Simulation summary

hybrid DFT (HSE06) run on zincblende Si0.5Ge0.5, Sb_Si-P_Ge associate, an ordered alloy, charge +1, spin 1/2, about C3v symmetry, nucleus: P with 3 Si at 2.29 Å and 1 Sb at 2.76 Å, part of the defect and with the most spin (remark: the isotropic part lacks core polarization) finished: ³¹P Fermi contact hyperfine constant = 552 MHz, ³¹P anisotropic hyperfine coupling constant b (A∥ = a + 2b) = 81.1 MHz
PBE0-D3(BJ)/SMD//B3LYP-D4 run on oxidation of the Ga–Sb bond in the GaSb cluster model Ga(OH)2(H2O)-SbH2 by Br2 in aqueous solution, 3 further explicit waters, etchant at 1 mol/L, multistep oxidation (remark: this method missed its lab check; no saddle was found, so a constrained structure stands in for it; includes the metal's uptake of water; the metal may hold too few waters) finished: ΔG of TS2 vs. separated reactants (Sb–Br formation, 25 °C) = -176.1 kJ mol⁻¹
ωB97X-D3(BJ) run on gas-phase protolysis Pt(CH3)2Cp(OH) + H2O → Pt(CH3)Cp(OH)2 + CH4 finished: length of the newly formed Pt–O bond in the first product = 1.98 Å, Mayer bond order of the new Pt-O bond in the first product = 0.86, partial atomic charge (Hirshfeld) on Pt in product 1 = 0.59 e, new H–C bond length in the second product = 1.10 Å, Mayer bond order (MBO) of the newly formed H–C bond in the second product = 1.00
optB88-vdW//rev-vdW-DF2 run on the reaction W(cyclo[CCHCHCHCHCH])(C6H6)* → W(C6H6)* + cyclo[CCHCHCHCHCH]* on W(110) (remark: the same calculation in rev-vdW-DF2 missed its lab check; an adsorbate's ring lies on the surface, and has nearly left its metal) finished: intrinsic activation energy of the surface step, from the adsorbed reactant = 0.84 eV
r2SCAN on r2SCAN+rVV10 geometries run on bare Al(111) surface, surface Al atom (bonded to 7 Al, and to N and O of the adsorbate; 0.3 Å above the adsorbate-free surface's top heavy atom) beside reacted NO (split into N (on Al) and O (on Al)), coverage 0.91 per nm² (remark: other products may be lower) finished: net Bader charge of the aluminum atom in the ground state = 1.54 e, q_Bader(Al) with the core hole (hole charge included) = 0.83 e
LAK on r2SCAN geometries run on heavily doped AlSb (F-43m) with 3.12% substitution of Al by Cd ([Cd] = 5.4×10²⁰ cm⁻³), periodic array of neutral dopants, at the undoped r2SCAN+rVV10 lattice, no spin-orbit coupling (remark: the same calculation in HSE06 missed its lab check) finished: conductivity effective mass of the undoped host with the same number of holes in the rigid-band model = 0.421 m0, unscreened plasma frequency ħω_p (rigid-band model of the undoped host, same hole density) = 1.32 eV
hybrid DFT (HSE06) run on magnesium oxide, Vac_Mg-N_O associate, charge 0, spin 1/2, about Cs symmetry, nucleus: Mg with 5 O at 2.00 to 2.15 Å, 2.55 Å from the atom with the most spin (remark: this charge is never the stable one; the isotropic part lacks core polarization) finished: principal value of A(²⁵Mg) with the lowest magnitude = -0.49 MHz, intermediate-magnitude principal value of the ²⁵Mg hyperfine tensor = 0.57 MHz, largest-magnitude principal value of the ²⁵Mg hyperfine tensor = 0.59 MHz
hybrid DFT (HSE06) run on a-HfO2/a-SiO2 stack, O atom (bonded to 3 Hf at 2.03 to 2.11 Å; 2.5 Å from the defect's centre; 3.4 Å into the amorphous HfO2 from the interface) at interstitial O (charge -2; 2.8 Å into the amorphous HfO2 from the interface) in a stack (remark: one small model of the interface; includes a wider rearrangement of the stack; atoms move off their sites) finished: oxygen partial atomic charge (IAO scheme, ground state) = -0.73 e
HSE06 on r2SCAN geometries run on anatase TiO2 (I41/amd) doped with Cl on 3.12% of the O sites (1.8×10²¹ cm⁻³), periodic array of neutral dopants, at the undoped r2SCAN lattice, site symmetry m, no spin-orbit coupling (remark: this method missed its lab check) finished: computed ΔE_g (undoped host, same electron density, jellium background) = -0.060 eV, electron effective mass from the plasma frequency (undoped host in jellium, same n) = 0.952 m0, unscreened ω_p of the jellium-compensated pristine host at equal electron concentration = 1.63 eV
PBEsol (partly with r2SCAN force constants) + T-matrix and Boltzmann transport run on β-Ga2O3 in C2/m, Se on O's site, threefold (two octahedral Ga neighbors) O site, charge +2, Se relaxed off the site, no free-carrier scattering, 1e20 defects/cm³ (remark: the same calculation in r2SCAN missed its lab check on dopants that give free carriers; the defect's scattering is probably a little low) finished: mean phonon-defect scattering rate τ⁻¹ at 1.5 THz from the force-constant perturbation V_K alone = 18 ns⁻¹, mean phonon-defect scattering rate τ⁻¹ at 2 THz from the force-constant perturbation V_K alone = 75 ns⁻¹, mean phonon-defect scattering rate τ⁻¹ at 3 THz from the force-constant perturbation V_K alone = 110 ns⁻¹, mean phonon-defect scattering rate τ⁻¹ at 4 THz from the force-constant perturbation V_K alone = 120 ns⁻¹, mean phonon-defect scattering rate τ⁻¹ at 6 THz from the force-constant perturbation V_K alone = 140 ns⁻¹
r2SCAN+rVV10 run on amorphous InGaZnO4 with 6.9 OH per nm², reaction O-H* + SnCl4 → O-SnCl3* + HCl (first ligand exchange), 1.16 nm² cell (remark: not checked against measurements; one patch of a glass that a learned potential made; other bonds change too) finished: ΔE from infinitely separated reactants to infinitely separated products = -0.74 eV
r2SCAN+rVV10 run on Hf0.5Zr0.5O2:La (12.5 cat%) in the monoclinic P21/c phase with compensating V_O on 3.12% of sites, clamped to the polar phase's (001) plane at 0% biaxial strain, in its own lowest orientation, one quasi-random Hf14Zr14La4O62 cell (remark: not checked against measurements) finished: energy relative to the polar orthorhombic Pca2_1 film = 7.2 meV per formula unit
DFT (r2SCAN) run on additional Rh atom in BPSG containing three B and two P atoms for every 14 Si atoms, charge 0, mean over cells' lowest sites (remark: the glass is a bond-switching model) finished: q_Bader(Rh) = 0.31 e, total spin magnetic moment = 1 μB
DD-PBE0 on HSE06 geometries run on m-hafnium oxide, Y_Hf-Sn_Hf associate, charge +1, spin 1, about C1 symmetry, nucleus: Sn with 6 O at 2.00 to 2.13 Å, part of the defect, 4.52 Å from the atom with the most spin (remark: the isotropic part lacks core polarization) finished: isotropic component of the tin-119 hyperfine tensor = 49.2 MHz, ¹¹⁹Sn dipolar hyperfine coupling T (A∥ = a_iso + 2T) = 2.82 MHz
DFT (r2SCAN) run on α-quartz SiO2 in P3221, S on O's site next to a vacancy of O, in its lowest form at each charge (remark: not checked against measurements) finished: defect relaxation volume for q = 0 = 10.9 Å^3, biaxial strain coefficient of the formation energy, (001) plane, tensile strain positive, charge state q = 0 = -48 meV/%, strain derivative of the defect formation energy for uniaxial stress along [100] (tensile strain positive), charge state 0, minimum over defect orientations = -59 meV/%, strain sensitivity of the defect formation energy under [100] uniaxial tensile stress, signed maximum over orientations (q = 0) = 18 meV/%
r2SCAN with a full core hole run on a-InZnO (In:Zn = 5:1), O atom (neighbours In at 2.12 Å (which has 5 O), In at 2.19 Å (4 O), In at 2.33 Å (5 O), Zn at 2.37 Å (4 O); 2.43 Å from the defect) at an O vacancy (charge +2; the missing O was bonded to 3 In; nearest metals In at 2.3 Å, In at 2.5 Å, In at 2.8 Å, In at 3.2 Å and In at 3.2 Å) (remark: such values missed their lab check; a learned potential made the glass) finished: chemical shift of the O K absorption edge onset vs. the same atom with the defect absent = 0.26 eV, O K-edge absorption centroid shift relative to the same atom without the defect = -0.43 eV